Calculated properties

Compound, System, Method, Remark, Result
β-ZrF4(100) with one added ZrF4 unit, "ligand transfer F* + AlCl(CH3)2 → CH3* + AlFCl(CH3), which hands CH3 to the added Zr atom (originally bonded to 6 F), 1.54 nm² surface cell", transition-state theory on rev-vdW-DF2//r2SCAN+rVV10, r2SCAN+rVV10 missed its lab check on barriers; a higher saddle may lie on the way; a lower path may exist; a surface atom is also pulled from its site; the products lie above the transition state, "log10 of the gas-surface reaction rate per open site in s⁻¹ at 1 Torr and 250 °C, gas phase as the initial state -0.4; log10 of the gas-surface reaction rate per open site in s⁻¹ at 1 Torr and 350 °C, gas phase as the initial state -0.7; log10 of the rate constant (s⁻¹) from the adsorbed state at 150 °C -1.8; log10 of the rate constant (s⁻¹) from the adsorbed state at 250 °C 0.7; log10 of the rate constant (s⁻¹) from the adsorbed state at 350 °C 2.3"
bare rutile TiO2(110), "ordered monolayer of the carboxylic acid C9H18O2 (R-COOH → RCOO* + H*, R = octyl, H* on a surface anion)", r2SCAN+rVV10 on rev-vdW-DF2 geometries, "not checked against measurements; sensitive to the slab's thickness; a small difference, which magnifies errors", "ΔE per added molecule (2.61 → 3.49 molecules/nm², ΔE < 0 favorable) -2.1 eV"
amorphous indium gallium zinc oxide with an atomic ratio of In:Ga:Zn = 2:1:2, "O atom (bonded to 3 In at 2.06 to 2.16 Å), pristine structure from quench run 7", LAK on r2SCAN geometries, such values missed their lab check; a learned potential made the glass, nuclear quadrupole coupling constant C_Q of ¹⁷O 3.61 MHz
amorphous InGaZnO4 of low density (5.24 g/cm³), "O atom (bonded to 2 In and 2 Ga; to 2 In and 1 Ga without the defect; 2.57 Å from the defect) at an O vacancy holding two H (charge 0; as two H on metals; the missing O was bonded to 1 In, 1 Ga and 1 Zn; nearest metals Ga at 1.7 Å, Zn at 2.0 Å, In at 2.6 Å, Zn at 3.0 Å and In at 3.6 Å)", LAK on r2SCAN geometries, such values missed their lab check; a learned potential made the glass; includes a lasting rearrangement of the glass, nuclear quadrupole coupling constant C_Q of ¹⁷O 3.69 MHz